Calculated properties

PbO₂ (lead dioxide) (C2/m, #12) was studied in PBEsol, where its density of states within about 0.2 eV of the Fermi energy equals 0.136 states/eV per atom.
Within BEEF-vdW, Rh₃TaTi₂ (P4/mmm, #123) is found to have a density of states within about 0.2 eV of the Fermi energy of 1.036 states/eV per atom.
Within PBEsol, BiLa₃S₂(11-20) (P-3m1, #164) (6.4 Å film) is found to have a density of states within about 0.2 eV of the Fermi energy of 0.455 states/eV per atom.
Within r2SCAN+rVV10, Ga₃ZnY₄(100) (Imm2, #44) (6.0 Å film) is found to have a density of states within about 0.2 eV of the Fermi energy of 1.004 states/eV per atom.
CuRh₅(110) (P4/mmm, #123) (3.8 Å film) was studied in r²SCAN, where its density of states within about 0.2 eV of the Fermi energy equals 2.121 states/eV per atom.
ZnAgPdBa (R3m, #160) was studied in PBEsol, where its density of states within about 0.2 eV of the Fermi energy equals 0.412 states/eV per atom, its mean magnitude of the group velocity on the Fermi surface equals 5.615 10⁵ m/s, its polycrystalline shear modulus in the Voigt-Reuss-Hill approximation equals 21.18 GPa, its Hill-averaged Young's modulus equals 55.78 GPa, its C11 equals 97.48 GPa and its C12 equals 44.55 GPa.
VMgN₂(11-20) (R-3m, #166) (8.7 Å film) was studied in r2SCAN+D3(BJ)-ATM, where its density of states within about 0.2 eV of the Fermi energy equals 0.233 states/eV per atom, its spin polarization near the Fermi level equals 84.75 % and its largest local spin magnetic moment μ_spin equals 0.925 μ_B.
AlCo₂Zr₂ (P4/mbm, #127) was studied in r²SCAN, where its density of states within about 0.2 eV of the Fermi energy equals 0.924 states/eV per atom.
CuScY(101) (P4/nmm, #129) (11.1 Å film) was studied in GAM, where its density of states within about 0.2 eV of the Fermi energy equals 1.258 states/eV per atom.
Within HISS, AuZr₂C(100) (Cmcm, #63) (8.1 Å film) is found to have a density of states within about 0.2 eV of the Fermi energy of 0.462 states/eV per atom.
Mo₃V₂(10-11) (R-3m, #166) (10.8 Å film) was studied in r²SCAN, where its density of states within about 0.2 eV of the Fermi energy equals 0.849 states/eV per atom.
Within r²SCAN, In₂CaBa₂Sb₄ (C2/m, #12) is found to have a density of states within about 0.2 eV of the Fermi energy of 0.190 states/eV per atom.